Relaxed structures from a DFT study of Ti substituting for Ru at the Σ5 (210)[001] symmetric tilt grain boundary in CsCl-type RuAl

They can include metastable forms and reference structures, such as a clean host or a free molecule. Learned potentials proposed many of the starting structures, and made any amorphous part.

A periodic cell (Al102Ru101Ti), relaxed in r2SCAN with the first 36 atoms held:
204
Lattice="8.9491 0 0 0 13.3405 0 0 0 23.1187" pbc="T T T"
Al 1.492 8.792 0.239
Al 4.475 8.792 0.239
Al 7.458 8.792 0.239
Ru 0 10.866 0.193
Ru 2.983 10.866 0.193
Ru 5.966 10.866 0.193
Al 1.492 2.019 0.323
Al 4.475 2.019 0.323
Al 7.458 2.019 0.323
Ru 0 4.009 0.529
Ru 2.983 4.009 0.529
Ru 5.966 4.009 0.529
Al 1.492 5.805 1.626
Al 4.475 5.805 1.626
Al 7.458 5.805 1.626
Al 1.492 12.457 1.63
Al 4.475 12.457 1.63
Al 7.458 12.457 1.63
Ru 0 7.885 1.984
Ru 2.983 7.885 1.984
Ru 5.966 7.885 1.984
Al 1.492 3.628 21.249
Al 4.475 3.628 21.249
Al 7.458 3.628 21.249
Ru 0 8.159 21.508
Ru 2.983 8.159 21.508
Ru 5.966 8.159 21.508
Ru 0 1.497 21.608
Ru 2.983 1.497 21.608
Ru 5.966 1.497 21.608
Al 1.492 12.789 22.153
Al 4.475 12.789 22.153
Al 7.458 12.789 22.153
Ru 1.492 6.187 22.344
Ru 4.475 6.187 22.344
Ru 7.458 6.187 22.344
Ru 0 1.169 2.053
Ru 2.983 1.168 2.053
Ru 5.966 1.169 2.053
Al 1.492 3.22 2.713
Al 4.476 3.221 2.715
Al 7.457 3.221 2.715
Al 1.492 9.855 2.744
Al 4.475 9.853 2.747
Al 7.458 9.853 2.747
Ru 0.001 5.169 3.468
Ru 2.983 5.169 3.468
Ru 5.966 5.171 3.469
Ru 0 11.794 3.456
Ru 2.984 11.794 3.456
Ru 5.966 11.795 3.458
Al 1.492 0.491 4.092
Al 4.474 0.493 4.092
Al 7.459 0.493 4.092
Al 1.492 7.198 4.068
Al 4.473 7.197 4.072
Al 7.46 7.197 4.072
Ru 0.002 2.492 4.706
Ru 2.982 2.491 4.706
Ru 5.967 2.489 4.707
Ru 0.005 9.162 4.733
Ru 2.979 9.162 4.732
Ru 5.967 9.161 4.732
Al 1.492 4.464 5.454
Al 4.472 4.466 5.452
Al 7.461 4.466 5.453
Al 1.492 11.115 5.506
Al 4.478 11.112 5.503
Al 7.455 11.113 5.503
Ru 0.01 6.505 6.077
Ru 2.974 6.505 6.077
Ru 5.966 6.504 6.08
Ru 2.985 13.138 6.07
Ru 5.966 13.134 6.073
Ru 8.948 13.137 6.07
Al 1.492 1.815 6.702
Al 4.472 1.817 6.702
Al 7.461 1.817 6.702
Al 1.492 8.502 6.749
Al 4.455 8.492 6.715
Al 7.478 8.492 6.715
Ru 0.007 3.795 7.434
Ru 2.977 3.794 7.434
Ru 5.966 3.794 7.432
Ru 2.993 10.433 7.516
Ru 5.967 10.389 7.533
Ru 8.939 10.434 7.515
Al 1.492 5.828 8.02
Al 4.452 5.811 7.99
Al 7.481 5.811 7.991
Al 1.492 12.476 8.031
Al 4.483 12.475 8.037
Al 7.45 12.475 8.037
Ru 0.004 1.145 8.721
Ru 2.98 1.145 8.722
Ru 5.966 1.154 8.721
Ru 5.966 7.769 8.805
Ru 3.016 7.81 8.86
Ru 8.917 7.811 8.861
Al 4.447 3.049 9.451
Al 7.486 3.049 9.451
Al 1.492 3.062 9.457
Al 1.492 9.781 9.54
Al 4.497 9.732 9.639
Al 7.435 9.732 9.64
Ru 5.967 5.078 9.92
Ru 2.989 5.131 9.996
Ru 8.944 5.131 9.997
Ru 0.001 11.833 10.056
Ru 2.983 11.834 10.056
Ru 5.966 11.834 10.063
Al 1.492 0.521 10.599
Al 4.475 0.525 10.592
Al 7.458 0.524 10.592
Ti 1.492 7.136 10.681
Ru 4.632 7.079 10.821
Ru 7.3 7.078 10.822
Ru 2.987 2.416 11.737
Ru 5.966 2.426 11.737
Ru 8.944 2.416 11.737
Al 1.492 4.452 11.817
Al 4.488 4.49 11.804
Al 7.445 4.49 11.804
Ru 0.003 9.183 11.864
Ru 2.981 9.182 11.865
Al 1.492 11.229 11.87
Al 4.457 11.273 11.879
Al 7.475 11.273 11.879
Ru 5.966 9.308 12.044
Al 1.491 0.863 13.192
Al 4.473 0.858 13.19
Al 7.459 0.858 13.19
Al 4.477 7.543 13.191
Al 7.456 7.544 13.191
Al 1.492 7.549 13.256
Ru 2.985 5.463 13.515
Ru 5.966 5.471 13.516
Ru 8.948 5.463 13.514
Ru 0.011 12.139 13.599
Ru 2.972 12.139 13.598
Ru 5.966 12.149 13.588
Al 1.492 3.475 14.316
Al 4.475 3.471 14.306
Al 7.458 3.471 14.306
Al 1.492 10.122 14.305
Al 4.493 10.121 14.286
Al 7.439 10.121 14.286
Ru -0.001 1.528 15.022
Ru 2.983 1.528 15.021
Ru 5.966 1.53 15.017
Ru 2.994 8.184 15.032
Ru 5.966 8.173 15.027
Ru 8.939 8.184 15.032
Al 1.492 6.131 15.615
Al 4.476 6.132 15.611
Al 7.457 6.132 15.611
Al 4.478 12.836 15.648
Al 7.454 12.835 15.648
Al 1.491 12.836 15.659
Ru 0 4.17 16.279
Ru 2.984 4.17 16.28
Ru 5.967 4.17 16.276
Ru 2.989 10.85 16.267
Ru 5.966 10.849 16.276
Ru 8.943 10.85 16.268
Al 1.492 8.885 17.017
Al 4.479 8.882 17.022
Al 7.453 8.883 17.022
Al 1.492 2.226 17.079
Al 4.476 2.228 17.078
Al 7.457 2.228 17.078
Ru 2.985 0.205 17.637
Ru 5.966 0.205 17.636
Ru 8.947 0.205 17.637
Ru 0 6.836 17.607
Ru 2.984 6.835 17.607
Ru 5.967 6.832 17.609
Al 1.492 4.847 18.26
Al 4.475 4.845 18.26
Al 7.459 4.845 18.26
Al 1.492 11.522 18.259
Al 4.474 11.523 18.264
Al 7.459 11.523 18.264
Ru 0.001 9.544 19.003
Ru 2.983 9.544 19.003
Ru 5.967 9.545 19.007
Ru 0.001 2.941 19.109
Ru 2.984 2.941 19.11
Ru 5.967 2.942 19.109
Al 1.492 7.516 19.523
Al 4.475 7.516 19.525
Al 7.458 7.516 19.525
Al 1.492 0.859 19.595
Al 4.475 0.86 19.596
Al 7.457 0.86 19.596
Ru 0.001 12.174 20.286
Ru 2.983 12.174 20.286
Ru 5.967 12.174 20.287
Ru 0 5.554 20.361
Ru 2.984 5.554 20.361
Ru 5.966 5.552 20.363
Al 1.492 10.258 21.025
Al 4.474 10.258 21.026
Al 7.459 10.258 21.026

A periodic cell (Al102Ru101Ti), relaxed in r2SCAN with the first 36 atoms held:
204
Lattice="8.9491 0 0 0 13.3405 0 0 0 23.1187" pbc="T T T"
Al 1.492 8.792 0.239
Al 4.475 8.792 0.239
Al 7.458 8.792 0.239
Ru 0 10.866 0.193
Ru 2.983 10.866 0.193
Ru 5.966 10.866 0.193
Al 1.492 2.019 0.323
Al 4.475 2.019 0.323
Al 7.458 2.019 0.323
Ru 0 4.009 0.529
Ru 2.983 4.009 0.529
Ru 5.966 4.009 0.529
Al 1.492 5.805 1.626
Al 4.475 5.805 1.626
Al 7.458 5.805 1.626
Al 1.492 12.457 1.63
Al 4.475 12.457 1.63
Al 7.458 12.457 1.63
Ru 0 7.885 1.984
Ru 2.983 7.885 1.984
Ru 5.966 7.885 1.984
Al 1.492 3.628 21.249
Al 4.475 3.628 21.249
Al 7.458 3.628 21.249
Ru 0 8.159 21.508
Ru 2.983 8.159 21.508
Ru 5.966 8.159 21.508
Ru 0 1.497 21.608
Ru 2.983 1.497 21.608
Ru 5.966 1.497 21.608
Al 1.492 12.789 22.153
Al 4.475 12.789 22.153
Al 7.458 12.789 22.153
Ru 1.492 6.187 22.344
Ru 4.475 6.187 22.344
Ru 7.458 6.187 22.344
Ru 0 1.168 2.052
Ru 2.984 1.168 2.053
Ru 5.966 1.168 2.053
Al 1.49 3.219 2.714
Al 4.475 3.218 2.714
Al 7.46 3.219 2.714
Al 1.484 9.865 2.733
Al 4.475 9.878 2.701
Al 7.466 9.865 2.733
Ru 0.001 5.17 3.466
Ru 2.98 5.164 3.459
Ru 5.971 5.164 3.459
Ru 0 11.804 3.465
Ru 2.982 11.802 3.461
Ru 5.968 11.802 3.461
Al 4.475 7.197 4.048
Al 1.491 0.493 4.097
Al 4.475 0.492 4.101
Al 7.458 0.493 4.097
Al 1.491 7.2 4.066
Al 7.459 7.2 4.066
Ru 0 2.491 4.704
Ru 2.981 2.49 4.704
Ru 5.969 2.49 4.705
Ru 0.001 9.167 4.73
Ru 2.999 9.182 4.69
Ru 5.951 9.182 4.69
Al 4.475 4.454 5.434
Al 1.489 4.461 5.452
Al 7.46 4.461 5.452
Al 1.489 11.109 5.521
Al 4.475 11.126 5.519
Al 7.461 11.109 5.521
Ru 2.994 6.499 6.04
Ru 5.955 6.499 6.039
Ru 0 6.53 6.137
Ru 0 13.131 6.087
Ru 2.975 13.133 6.084
Ru 5.975 13.133 6.084
Al 1.565 8.513 6.625
Al 7.384 8.513 6.625
Al 1.489 1.817 6.701
Al 4.475 1.794 6.688
Al 7.46 1.817 6.701
Al 4.475 8.505 6.679
Ru 0 3.787 7.438
Ru 3.005 3.775 7.43
Ru 5.944 3.775 7.431
Ru 2.984 10.418 7.544
Ru 5.965 10.418 7.544
Ru 0 10.291 7.646
Al 1.559 5.741 7.954
Al 7.39 5.741 7.953
Al 4.475 5.807 7.971
Al 4.475 12.493 8.049
Al 1.495 12.481 8.055
Al 7.454 12.481 8.056
Ru 0 1.174 8.732
Ru 2.985 1.187 8.732
Ru 5.965 1.187 8.732
Ru 2.991 7.798 8.763
Ru 5.959 7.797 8.762
Ti -0.001 7.856 8.78
Al 1.501 3.107 9.462
Al 4.475 3.13 9.481
Al 7.449 3.107 9.462
Al 1.612 9.81 9.721
Al 4.475 9.764 9.67
Al 7.338 9.811 9.721
Ru 0.001 5.208 9.933
Ru 2.974 5.234 9.978
Ru 5.976 5.235 9.977
Ru 0 11.849 10.062
Ru 2.994 11.894 10.085
Ru 5.956 11.894 10.086
Al 1.487 0.58 10.601
Al 4.475 0.607 10.607
Al 7.463 0.58 10.601
Ru 1.355 7.29 10.706
Ru 7.593 7.29 10.707
Ru 4.473 7.228 10.756
Ru -0.001 2.477 11.776
Ru 2.981 2.5 11.782
Ru 5.967 2.5 11.783
Al 1.487 4.572 11.801
Al 4.475 4.581 11.807
Al 7.462 4.572 11.8
Al 1.485 11.347 11.908
Al 4.474 11.339 11.91
Al 7.464 11.347 11.908
Ru 0 9.292 12.069
Ru 2.981 9.348 12.094
Ru 5.968 9.348 12.094
Al 1.491 0.876 13.198
Al 4.474 0.875 13.201
Al 7.457 0.875 13.198
Al 1.529 7.514 13.169
Al 4.475 7.518 13.175
Al 7.421 7.514 13.169
Ru 0 5.479 13.53
Ru 2.99 5.435 13.57
Ru 5.96 5.435 13.571
Ru 0 12.168 13.64
Ru 2.981 12.169 13.635
Ru 5.967 12.169 13.635
Al 1.485 3.469 14.283
Al 4.475 3.458 14.287
Al 7.465 3.469 14.283
Al 1.497 10.113 14.287
Al 4.475 10.114 14.285
Al 7.452 10.113 14.287
Ru 0 1.537 15.031
Ru 2.981 1.539 15.032
Ru 5.967 1.539 15.032
Ru 0 8.169 15.003
Ru 2.986 8.165 15.022
Ru 5.964 8.165 15.021
Al 1.49 6.14 15.62
Al 4.475 6.136 15.629
Al 7.46 6.14 15.62
Al 1.494 12.846 15.673
Al 4.475 12.845 15.67
Al 7.455 12.846 15.673
Ru 0 4.169 16.274
Ru 2.982 4.164 16.282
Ru 5.968 4.164 16.282
Ru 0 10.845 16.27
Ru 2.984 10.844 16.275
Ru 5.965 10.844 16.275
Al 1.489 8.872 17.003
Al 4.475 8.873 17.009
Al 7.461 8.872 17.003
Al 1.49 2.228 17.085
Al 4.475 2.228 17.087
Al 7.459 2.228 17.085
Ru 0 0.204 17.647
Ru 2.984 0.204 17.647
Ru 5.965 0.204 17.647
Ru 0 6.831 17.609
Ru 2.983 6.831 17.616
Ru 5.967 6.83 17.616
Al 1.491 4.842 18.259
Al 4.475 4.841 18.259
Al 7.459 4.842 18.259
Al 1.491 11.518 18.264
Al 4.475 11.517 18.266
Al 7.459 11.518 18.264
Ru 0.001 9.54 18.997
Ru 2.982 9.54 18.998
Ru 5.968 9.54 18.998
Ru 0.001 2.941 19.111
Ru 2.983 2.942 19.115
Ru 5.967 2.942 19.115
Al 1.49 7.516 19.526
Al 4.475 7.516 19.528
Al 7.459 7.516 19.526
Al 1.491 0.858 19.602
Al 4.475 0.859 19.602
Al 7.458 0.858 19.602
Ru 0.001 12.172 20.288
Ru 2.983 12.171 20.288
Ru 5.967 12.171 20.288
Ru 0 5.553 20.362
Ru 2.983 5.551 20.363
Ru 5.966 5.551 20.363
Al 1.491 10.255 21.02
Al 4.475 10.254 21.02
Al 7.459 10.255 21.02

A periodic cell (Al102Ru101Ti), relaxed in r2SCAN with the first 36 atoms held:
204
Lattice="8.9491 0 0 0 13.3405 0 0 0 23.1187" pbc="T T T"
Al 1.492 8.792 0.239
Al 4.475 8.792 0.239
Al 7.458 8.792 0.239
Ru 0 10.866 0.193
Ru 2.983 10.866 0.193
Ru 5.966 10.866 0.193
Al 1.492 2.019 0.323
Al 4.475 2.019 0.323
Al 7.458 2.019 0.323
Ru 0 4.009 0.529
Ru 2.983 4.009 0.529
Ru 5.966 4.009 0.529
Al 1.492 5.805 1.626
Al 4.475 5.805 1.626
Al 7.458 5.805 1.626
Al 1.492 12.457 1.63
Al 4.475 12.457 1.63
Al 7.458 12.457 1.63
Ru 0 7.885 1.984
Ru 2.983 7.885 1.984
Ru 5.966 7.885 1.984
Al 1.492 3.628 21.249
Al 4.475 3.628 21.249
Al 7.458 3.628 21.249
Ru 0 8.159 21.508
Ru 2.983 8.159 21.508
Ru 5.966 8.159 21.508
Ru 0 1.497 21.608
Ru 2.983 1.497 21.608
Ru 5.966 1.497 21.608
Al 1.492 12.789 22.153
Al 4.475 12.789 22.153
Al 7.458 12.789 22.153
Ru 1.492 6.187 22.344
Ru 4.475 6.187 22.344
Ru 7.458 6.187 22.344
Ru 0 1.171 2.053
Ru 2.983 1.171 2.053
Ru 5.967 1.171 2.053
Al 1.492 3.223 2.714
Al 4.475 3.223 2.713
Al 7.458 3.223 2.714
Al 1.492 9.864 2.733
Al 4.475 9.864 2.735
Al 7.458 9.864 2.733
Ru 0.001 5.173 3.467
Ru 2.984 5.171 3.467
Ru 5.966 5.171 3.467
Ru 0.001 11.804 3.457
Ru 2.982 11.805 3.455
Ru 5.968 11.805 3.455
Al 1.491 0.502 4.094
Al 4.475 0.501 4.093
Al 7.459 0.502 4.094
Al 1.491 7.208 4.058
Al 4.475 7.207 4.059
Al 7.458 7.208 4.058
Ru 0 2.501 4.708
Ru 2.985 2.501 4.708
Ru 5.965 2.5 4.708
Ru 0.001 9.176 4.718
Ru 2.982 9.176 4.718
Ru 5.968 9.176 4.718
Al 1.488 4.47 5.453
Al 4.475 4.471 5.453
Al 7.461 4.471 5.453
Al 1.494 11.128 5.502
Al 4.475 11.132 5.488
Al 7.457 11.128 5.502
Ru 0 6.522 6.056
Ru 2.98 6.515 6.053
Ru 5.969 6.515 6.053
Ru 0.001 13.149 6.078
Ru 2.983 13.151 6.074
Ru 5.967 13.151 6.074
Al 1.491 1.83 6.7
Al 4.475 1.83 6.705
Al 7.459 1.83 6.7
Al 1.492 8.511 6.707
Al 4.474 8.501 6.697
Al 7.457 8.511 6.707
Ru 0 3.807 7.443
Ru 2.981 3.806 7.441
Ru 5.968 3.806 7.441
Ru 0 10.432 7.502
Ru 3.003 10.432 7.509
Ru 5.947 10.432 7.508
Al 1.486 5.835 7.972
Al 4.475 5.822 7.964
Al 7.463 5.835 7.972
Al 1.494 12.489 8.037
Al 4.475 12.506 8.038
Al 7.455 12.489 8.037
Ru 0.001 1.171 8.727
Ru 2.979 1.179 8.729
Ru 5.971 1.179 8.729
Ru 0 7.817 8.822
Ru 3.002 7.786 8.799
Ru 5.947 7.786 8.8
Al 1.482 3.091 9.469
Al 4.475 3.097 9.46
Al 7.468 3.091 9.469
Al 1.558 9.771 9.523
Al 7.391 9.772 9.522
Al 4.475 9.732 9.652
Ru 2.981 5.17 9.945
Ru 5.97 5.17 9.946
Ru 0.001 5.201 9.967
Ru 0.001 11.796 10.061
Ru 2.991 11.861 10.055
Ru 5.959 11.86 10.055
Al 1.48 0.548 10.593
Al 7.47 0.547 10.593
Al 4.475 0.567 10.593
Ru 4.474 7.138 10.781
Ru 1.504 7.199 10.812
Ru 7.445 7.2 10.812
Ru 0 2.48 11.769
Ru 2.981 2.464 11.767
Ru 5.968 2.465 11.768
Al 1.498 4.546 11.807
Al 4.475 4.532 11.794
Al 7.452 4.546 11.807
Ti 8.948 9.037 11.81
Al 1.499 11.318 11.883
Al 4.475 11.312 11.886
Al 7.45 11.319 11.883
Ru 2.952 9.325 12.087
Ru 5.998 9.325 12.086
Al 1.485 0.864 13.193
Al 4.475 0.858 13.194
Al 7.463 0.864 13.192
Al 1.585 7.427 13.246
Al 7.364 7.426 13.247
Al 4.475 7.515 13.189
Ru 0 5.438 13.556
Ru 3 5.407 13.567
Ru 5.949 5.407 13.567
Ru 0 12.15 13.611
Ru 2.98 12.152 13.616
Ru 5.969 12.152 13.616
Al 4.475 3.436 14.306
Al 1.487 3.454 14.299
Al 7.462 3.454 14.298
Al 1.508 10.106 14.285
Al 4.474 10.117 14.289
Al 7.44 10.106 14.285
Ru -0.001 1.525 15.035
Ru 2.979 1.519 15.027
Ru 5.969 1.519 15.028
Ru 0 8.166 14.977
Ru 2.997 8.162 15.045
Ru 5.952 8.162 15.045
Al 1.489 6.119 15.641
Al 4.475 6.118 15.639
Al 7.461 6.119 15.641
Al 1.493 12.827 15.662
Al 4.474 12.828 15.66
Al 7.456 12.827 15.662
Ru 2.983 4.15 16.291
Ru 5.967 4.15 16.291
Ru 0 4.151 16.288
Ru 0 10.829 16.256
Ru 2.983 10.835 16.277
Ru 5.965 10.835 16.277
Al 1.486 8.863 17.009
Al 4.474 8.869 17.031
Al 7.464 8.863 17.009
Al 1.494 2.215 17.089
Al 4.475 2.214 17.085
Al 7.455 2.215 17.089
Ru 0 0.196 17.641
Ru 2.984 0.192 17.643
Ru 5.965 0.192 17.643
Ru 0 6.82 17.62
Ru 2.981 6.819 17.623
Ru 5.969 6.819 17.623
Al 1.492 4.83 18.268
Al 4.475 4.832 18.268
Al 7.458 4.83 18.267
Al 1.487 11.511 18.26
Al 4.474 11.51 18.268
Al 7.463 11.511 18.26
Ru 0 9.535 19
Ru 2.978 9.537 19.003
Ru 5.971 9.537 19.003
Ru 0.001 2.93 19.116
Ru 2.985 2.93 19.118
Ru 5.965 2.93 19.118
Al 1.492 7.512 19.53
Al 4.475 7.513 19.531
Al 7.458 7.513 19.53
Al 1.492 0.85 19.6
Al 4.475 0.848 19.601
Al 7.458 0.85 19.6
Ru 0 12.168 20.288
Ru 2.982 12.167 20.288
Ru 5.968 12.168 20.288
Ru 2.983 5.549 20.367
Ru 5.967 5.549 20.367
Ru 0 5.551 20.364
Al 1.491 10.255 21.024
Al 4.475 10.254 21.021
Al 7.459 10.255 21.024

A periodic cell (Al102Ru101Ti), relaxed in r2SCAN with the first 36 atoms held:
204
Lattice="8.9491 0 0 0 13.3405 0 0 0 23.1187" pbc="T T T"
Al 1.492 8.792 0.239
Al 4.475 8.792 0.239
Al 7.458 8.792 0.239
Ru 0 10.866 0.193
Ru 2.983 10.866 0.193
Ru 5.966 10.866 0.193
Al 1.492 2.019 0.323
Al 4.475 2.019 0.323
Al 7.458 2.019 0.323
Ru 0 4.009 0.529
Ru 2.983 4.009 0.529
Ru 5.966 4.009 0.529
Al 1.492 5.805 1.626
Al 4.475 5.805 1.626
Al 7.458 5.805 1.626
Al 1.492 12.457 1.63
Al 4.475 12.457 1.63
Al 7.458 12.457 1.63
Ru 0 7.885 1.984
Ru 2.983 7.885 1.984
Ru 5.966 7.885 1.984
Al 1.492 3.628 21.249
Al 4.475 3.628 21.249
Al 7.458 3.628 21.249
Ru 0 8.159 21.508
Ru 2.983 8.159 21.508
Ru 5.966 8.159 21.508
Ru 0 1.497 21.608
Ru 2.983 1.497 21.608
Ru 5.966 1.497 21.608
Al 1.492 12.789 22.153
Al 4.475 12.789 22.153
Al 7.458 12.789 22.153
Ru 1.492 6.187 22.344
Ru 4.475 6.187 22.344
Ru 7.458 6.187 22.344
Ru 0 1.166 2.049
Ru 2.983 1.166 2.049
Ru 5.966 1.166 2.049
Al 1.492 3.219 2.711
Al 4.475 3.219 2.711
Al 7.458 3.219 2.711
Al 1.491 9.86 2.736
Al 4.475 9.862 2.734
Al 7.458 9.86 2.736
Ru 0 5.167 3.463
Ru 2.983 5.166 3.463
Ru 5.966 5.166 3.463
Ru 0 11.797 3.461
Ru 2.983 11.797 3.46
Ru 5.967 11.797 3.46
Al 1.492 0.494 4.089
Al 4.475 0.494 4.088
Al 7.457 0.494 4.089
Al 1.492 7.202 4.055
Al 4.475 7.202 4.054
Al 7.458 7.202 4.055
Ru 0 2.489 4.7
Ru 2.983 2.49 4.701
Ru 5.966 2.49 4.701
Ru 0 9.17 4.72
Ru 2.984 9.17 4.718
Ru 5.966 9.17 4.718
Al 1.492 4.459 5.444
Al 4.475 4.458 5.445
Al 7.458 4.459 5.445
Al 1.492 11.109 5.517
Al 4.475 11.109 5.515
Al 7.458 11.109 5.517
Ru 0 6.506 6.045
Ru 2.985 6.505 6.045
Ru 5.964 6.505 6.045
Ru 0.001 13.133 6.067
Ru 2.985 13.134 6.068
Ru 5.965 13.134 6.068
Al 1.492 1.818 6.693
Al 4.475 1.819 6.692
Al 7.458 1.818 6.693
Al 1.497 8.494 6.694
Al 4.475 8.493 6.697
Al 7.452 8.494 6.695
Ru 0 3.795 7.429
Ru 2.984 3.795 7.432
Ru 5.965 3.795 7.432
Ru 0 10.396 7.546
Ru 2.986 10.398 7.544
Ru 5.964 10.398 7.544
Al 1.496 5.821 7.955
Al 4.475 5.819 7.964
Al 7.453 5.821 7.955
Al 1.497 12.484 8.021
Al 4.475 12.482 8.027
Al 7.453 12.484 8.021
Ru 0.001 1.164 8.713
Ru 2.986 1.166 8.716
Ru 5.965 1.166 8.716
Ru 0 7.788 8.78
Ru 2.989 7.783 8.801
Ru 5.96 7.783 8.801
Al 1.492 3.078 9.45
Al 7.458 3.078 9.45
Al 4.475 3.081 9.451
Al 1.496 9.707 9.675
Al 4.475 9.705 9.685
Al 7.454 9.707 9.675
Ru 0.001 5.178 9.928
Ru 2.978 5.176 9.943
Ru 5.973 5.176 9.943
Ru 0.001 11.841 10.018
Ru 2.982 11.839 10.034
Ru 5.968 11.84 10.034
Al 1.496 0.547 10.581
Al 4.475 0.547 10.587
Al 7.454 0.547 10.581
Ru 1.479 7.147 10.761
Ru 4.473 7.137 10.796
Ru 7.471 7.147 10.761
Ru 0 2.447 11.724
Ru 2.978 2.478 11.744
Ru 5.971 2.478 11.745
Al 1.471 4.545 11.794
Al 4.475 4.537 11.781
Al 7.48 4.545 11.794
Al 1.478 11.335 11.856
Al 4.475 11.326 11.862
Al 7.471 11.335 11.856
Ru 0 9.317 12.127
Ru 2.982 9.348 12.083
Ru 5.968 9.348 12.084
Al 1.514 7.525 13.141
Al 7.435 7.525 13.141
Al 1.483 0.881 13.181
Al 4.474 0.902 13.179
Al 7.467 0.881 13.181
Al 4.475 7.553 13.199
Ru 2.989 5.449 13.525
Ru 5.961 5.448 13.526
Ru 0 5.506 13.559
Ru 0 12.156 13.616
Ru 2.99 12.195 13.578
Ru 5.96 12.196 13.578
Al 1.58 10.181 14.206
Al 7.369 10.182 14.206
Al 1.492 3.47 14.293
Al 4.475 3.465 14.278
Al 7.458 3.469 14.293
Al 4.475 10.123 14.263
Ru 0 1.532 15.019
Ru 2.978 1.533 15.017
Ru 5.971 1.533 15.017
Ru 2.909 8.165 15.025
Ru 6.041 8.165 15.025
Ti 0 8.225 15.259
Al 1.583 6.022 15.598
Al 7.367 6.022 15.598
Al 4.475 6.123 15.613
Al 1.486 12.827 15.646
Al 7.463 12.827 15.646
Al 4.475 12.854 15.646
Ru 0.001 10.661 16.187
Ru 3.007 4.13 16.29
Ru 5.943 4.129 16.29
Ru 0.001 4.173 16.277
Ru 2.989 10.859 16.256
Ru 5.961 10.859 16.256
Al 4.475 8.886 17.021
Al 1.483 2.219 17.079
Al 4.475 2.191 17.092
Al 7.467 2.219 17.079
Al 1.658 8.948 17.162
Al 7.292 8.948 17.162
Ru 0 6.956 17.408
Ru 0 0.183 17.631
Ru 2.971 0.2 17.636
Ru 5.978 0.2 17.637
Ru 2.981 6.826 17.61
Ru 5.969 6.826 17.61
Al 1.487 4.854 18.244
Al 7.463 4.854 18.245
Al 4.475 4.838 18.271
Al 1.495 11.515 18.262
Al 4.475 11.542 18.253
Al 7.455 11.515 18.261
Ru 0 9.54 18.993
Ru 2.979 2.941 19.111
Ru 5.971 2.941 19.11
Ru 0.001 2.958 19.109
Ru 3.03 9.557 19.067
Ru 5.92 9.558 19.068
Al 1.479 7.509 19.52
Al 4.475 7.482 19.533
Al 7.47 7.509 19.52
Al 1.488 0.861 19.596
Al 4.475 0.859 19.592
Al 7.462 0.861 19.596
Ru 0 12.175 20.285
Ru 2.982 12.178 20.288
Ru 5.968 12.178 20.288
Ru 0.001 5.547 20.363
Ru 2.973 5.547 20.365
Ru 5.976 5.547 20.365
Al 1.48 10.261 21.028
Al 7.47 10.261 21.028
Al 4.475 10.283 21.09
